First-principles data

[GW (G₀W₀@r²SCAN)] Sc3VO6 [R-3]: calculated least direct gap = 2.24 eV, calculated band gap with spin-orbit coupling = 2.24 eV, distance between the two spins' valence tops = 3.31 eV, distance between the two spins' conduction bottoms = 0.94 eV, quasiparticle weight at valence top = 0.69, quasiparticle weight at conduction bottom = 0.70
[HSE06] IrP2O7 [P-1]: calculated least direct gap = 1.83 eV